Calculated properties

Crystal & Symmetry & System & Method & Remark & Surface energy per unit area [J/m2] & measured \\
\hline
CoPd3Ni2 & C2/m & (100) surface, 12.8 Å film & DFT (LDA) & - & 1.86 & - \\
AuCuAl$_{4}$(110) & Cmme & 4.4-Å-thick slab & DFT-r2SCAN & doubtful: it includes the strain energy of another functional's geometry & 1.04 & - \\
FeB-type TiSi & Pnma & (001) surface, 7.4 Å film & RPBE & doubtful: it includes the strain energy of another functional's geometry & 2.20 & - \\
cadmium(II) oxide (CdO) & Fm-3m & (001) facet, 11.8-Å-thick slab & DFT-r2SCAN & - & 0.77 & CdO (Fm-3m): mean surface energy = 0.5 J/m² (rough surface enthalpy from heat of dissolution of powder, heat of solution calorimetry) \\
titania(B) & - & (100) facet, 17.6-Å-thick slab & PET-OMat-S (machine-learned potential) & - & 0.74 & TiO2 (rutile, P42/mnm): mean surface energy = 2.2 J/m² (calorimetry) \\
CuPt-ordered Ga2PAs & R3m & (11-20) surface, 8.0 Å film & DFT-r2SCAN & doubtful: it includes the strain energy of another functional's geometry & 0.80 & - \\
ordered PbSe$_{0.5}$Te$_{0.5}$(100) & C2/m & 7.2-Å-thick slab & MACE-MPA-0 (machine-learned potential) & - & 0.29 & - \\
rock-salt ZrC & Fm-3m & (001) surface, 18.7 Å film & rVV10 & doubtful: it includes the strain energy of another functional's geometry & 1.78 & ZrC (Fm-3m): mean surface energy = 0.9 J/m² \\
molybdenum mononitride (MoN) & P6$_{3}$/mmc & (11-20) facet, 5.6-Å-thick slab & DFT-PBE & doubtful: it includes the strain energy of another functional's geometry & 2.36 & - \\
PbSnS$_{2}$(11-20) & R-3m & 6.3-Å-thick slab & DFT-PBE & - & 0.50 & - \\
fcc gold(111) & - & 16.5-Å-thick slab & WC & doubtful: it includes the strain energy of another functional's geometry & 0.95 & Au (fcc, Fm-3m): mean surface energy = 1.4 J/m² \\
α-germanium monotelluride(11-20) & R3m & 10.6-Å-thick slab & RPBE & - & 0.25 & - \\